Computed values

LaFe4P12 [Im-3] | DFT (r2SCAN) | D(E) averaged from about 0.4 eV below to about 0.4 eV above EF: 0.294 states/eV per atom